Au4GeBi2 (P2_1/m) by r²SCAN → ⟨q_Bader⟩(Au) -0.45 e, ⟨q_Bader⟩(Ge) 0.53 e, ⟨q_Bader⟩(Bi) 0.64 e
Mg3UN4 (I4/mmm) by r²SCAN → ⟨q_Bader⟩(Mg) 1.71 e, ⟨q_Bader⟩(U) 2.46 e, ⟨q_Bader⟩(N) -1.90 e
Ca2SnSbO6 (P2_1/m) by r²SCAN → ⟨q_Bader⟩(Ca) 1.61 e, ⟨q_Bader⟩(Sn) 2.48 e, ⟨q_Bader⟩(Sb) 2.52 e, ⟨q_Bader⟩(O) -1.37 e
LiTl3Np2Te6 (C2/m) by r2SCAN+rVV10 → ⟨q_Bader⟩(Li) 0.91 e, ⟨q_Bader⟩(Tl) 0.48 e, ⟨q_Bader⟩(Np) 1.68 e, ⟨q_Bader⟩(Te) -0.95 e
Sc6FeIn2 (P-62m) by r²SCAN → ⟨q_Bader⟩(Sc) 1.29 e, ⟨q_Bader⟩(Fe) -3.22 e, ⟨q_Bader⟩(In) -2.26 e
Ca2Cu3Zn4 (Fmmm) by r²SCAN → ⟨q_Bader⟩(Ca) 1.33 e, ⟨q_Bader⟩(Cu) -0.43 e, ⟨q_Bader⟩(Zn) -0.34 e
Fe2Rh3Pt3 (Pmmm) by r²SCAN → ⟨q_Bader⟩(Fe) 0.93 e, ⟨q_Bader⟩(Rh) -0.11 e, ⟨q_Bader⟩(Pt) -0.51 e
FrPbCl3 (P4/mbm) by r2SCAN+rVV10 → ⟨q_Bader⟩(Fr) 0.90 e, ⟨q_Bader⟩(Pb) 1.32 e, ⟨q_Bader⟩(Cl) -0.74 e
TlMnCrO6 (C2) by r2SCAN+U → ⟨q_Bader⟩(Tl) 1.76 e, ⟨q_Bader⟩(Mn) 2.03 e, ⟨q_Bader⟩(Cr) 2.19 e, ⟨q_Bader⟩(O) -1.00 e
C5H5O2N3 (P2_1/m) by r2SCAN+rVV10 → ⟨q_Bader⟩(C) 0.93 e, ⟨q_Bader⟩(H) 0.13 e, ⟨q_Bader⟩(O) -1.23 e, ⟨q_Bader⟩(N) -0.95 e
PdIrSe4 (P2/m) by r2SCAN+rVV10 → ⟨q_Bader⟩(Pd) 0.26 e, ⟨q_Bader⟩(Ir) 0.25 e, ⟨q_Bader⟩(Se) -0.13 e
CaPdAl (Imma) by r²SCAN → ⟨q_Bader⟩(Ca) 1.32 e, ⟨q_Bader⟩(Pd) -1.63 e, ⟨q_Bader⟩(Al) 0.31 e
Sr3Ti2VO8 (P-3m1) by r2SCAN+U → ⟨q_Bader⟩(Sr) 1.62 e, ⟨q_Bader⟩(Ti) 2.19 e, ⟨q_Bader⟩(V) 1.60 e, ⟨q_Bader⟩(O) -1.36 e
Ca3Pt2Zn9 (Immm) by r²SCAN → ⟨q_Bader⟩(Ca) 1.38 e, ⟨q_Bader⟩(Pt) -1.27 e, ⟨q_Bader⟩(Zn) -0.18 e
PuRu3C (Pm-3m) by r²SCAN → ⟨q_Bader⟩(Pu) 1.33 e, ⟨q_Bader⟩(Ru) -0.09 e, ⟨q_Bader⟩(C) -1.06 e
Co2NiPd6 (Fmmm) by r²SCAN → ⟨q_Bader⟩(Co) 0.52 e, ⟨q_Bader⟩(Ni) 0.27 e, ⟨q_Bader⟩(Pd) -0.22 e
Mg4Au2In (R-3m) by r²SCAN → ⟨q_Bader⟩(Mg) 1.54 e, ⟨q_Bader⟩(Au) -2.69 e, ⟨q_Bader⟩(In) -0.76 e
Mg3Ru2ZnSn3 (P-62m) by r²SCAN → ⟨q_Bader⟩(Mg) 1.56 e, ⟨q_Bader⟩(Ru) -1.23 e, ⟨q_Bader⟩(Zn) -1.45 e, ⟨q_Bader⟩(Sn) -0.26 e
Cr2FeNi9 (P4/mmm) by r²SCAN → ⟨q_Bader⟩(Cr) 0.83 e, ⟨q_Bader⟩(Fe) 0.53 e, ⟨q_Bader⟩(Ni) -0.24 e
Ta2VRu5 (Pbam) by r²SCAN → ⟨q_Bader⟩(Ta) 1.40 e, ⟨q_Bader⟩(V) 1.17 e, ⟨q_Bader⟩(Ru) -0.79 e
Fe2Cl3F (C2/m) by r2SCAN+U+rVV10 → ⟨q_Bader⟩(Fe) 1.42 e, ⟨q_Bader⟩(Cl) -0.68 e, ⟨q_Bader⟩(F) -0.81 e
LaMg2VN4 (Pmn21) by r²SCAN → ⟨q_Bader⟩(La) 1.89 e, ⟨q_Bader⟩(Mg) 1.69 e, ⟨q_Bader⟩(V) 1.96 e, ⟨q_Bader⟩(N) -1.81 e
arsenic(III) iodide (AsI3) (P-31m) by r2SCAN+rVV10 → ⟨q_Bader⟩(As) 0.65 e, ⟨q_Bader⟩(I) -0.22 e
Mg2PdSn2 (I4_1/amd) by r²SCAN → ⟨q_Bader⟩(Mg) 1.57 e, ⟨q_Bader⟩(Pd) -1.69 e, ⟨q_Bader⟩(Sn) -0.73 e